First-principles data

Q: What does HISS give for Pb2SeTe (Pmm2) (+2.4% uniaxial strain along [010]) (remark: without LO-TO splitting)?
A: The highest Γ-point phonon frequency is 98 cm-1.

Task: estimate the PBEsol result for CaGa2Si2 (P-3m1).
Answer: calculated bandgap 0.00 eV

Q: What does HSE03 give for Mn2RhGe (P4/mmm) (remark: without LO-TO splitting)?
A: The highest Γ-point phonon frequency is 256 cm-1.

Task: estimate the SevenNet-l3i5 (machine-learned potential) result for orthorhombic Al2 Cu1 Ga1 (Cmcm, no. 63).
Answer: minimum optical phonon frequency ω_min at the Γ point (imaginary modes negative) 41.72 cm-1